crystal & space group & case & method & electron affinity [eV] \\
\hline
rhombohedral In2 O6 Sn1 Zn1(11$\bar{2}$0) surface & R3 & top layer O, then O and O, from the bulk band edges & HSE06 hybrid DFT & 5.21 \\
cubic Ga1 In3 O6(111) surface & Ia$\bar{3}$ & top layer 3 O, then 3 O and 6 O, from the bulk band edges & r2SCAN meta-GGA & 5.06 \\
Rb2TiBr6 & Fm-3m & (111) surface, ending in RbBr3 over Ti, from the bulk band edges & r2SCAN+rVV10 & 4.60 \\
RuSi2 & Cmce & (100) surface, ending in Ru over 4 Si, from the bulk band edges & r2SCAN meta-GGA & 3.45 \\